According to r2SCAN + Landauer transport, F at the Σ3 (112)[1-10] CTB in BCC Mo (interstitial site, solute coverage 2.74 atoms/nm²) (remark: this method missed its lab check on pure metals' clean boundaries; may not be converged) has a ΔRA relative to the clean boundary of 0.275 fΩ m², an area-specific resistance of 0.929 fΩ m², a mean electron reflectance of 52.7 % and a Landauer conductance per unit area of 0.5675 ×10¹⁵ S/m².
At the r²SCAN level, the F_O defect in a-In-Ga-Zn-O with a cation ratio of In:Ga:Zn = 1:4:1 (O site originally coordinated by Ga (1.82 Å), Zn (1.96 Å) and In (2.08 Å)) (remark: a learned potential made the glass; not checked against measurements; one site in one model) shows a (+/-) defect level below the bottom of the conduction band of -0.50 eV.